Computed values

compound & symmetry & system & functional & remark & volume [A^3/atom] \\
\hline
GeSi8C & R3m, No. 160 & -4.5% uniaxial strain along [11-20] & PBEsol & - & 18 \\
ordered Sr0.5Ca0.5PbS2 & Imma, No. 74 & - & HSE06 & - & 26 \\
Co2SrGeP & Fmm2, No. 42 & I4mm order & MACE-MPA-0 (machine-learned potential) & - & 18 \\
PbGe3O8 & C2/m, No. 12 & +0.8% uniaxial strain along [010] & PET-OMat-S+D3(BJ) (machine-learned potential) & - & 11 \\
TaZrSe4 & C2/m, No. 12 & - & rev-vdW-DF2 & - & 23 \\
Sc2Ca2O5 & P4/mmm, No. 123 & - & rigid-ion Morse (force field) & - & 14 \\
ordered YSc0.5Al0.5N2 & Pmm2, No. 25 & - & PBEsol & - & 12 \\
BaAsF & Cmcm, No. 63 & - & SevenNet-l3i5 (machine-learned potential) & doubtful: it relaxed to a cell whose proportions differ from the given one's by over 8% & 24 \\
PdNi2SnIn6 & Pm & - & PBEsol & - & 21 \\
LiNbO3-type PbZnO3 & - & - & r2SCAN & - & 12 \\
InCdSbSe & R3m, No. 160 & - & WC & - & 32 \\
Al3Au2PtZr2Hf & Amm2, No. 38 & -4.5% biaxial strain in the (001) plane & SevenNet-0 (machine-learned potential) & - & 18 \\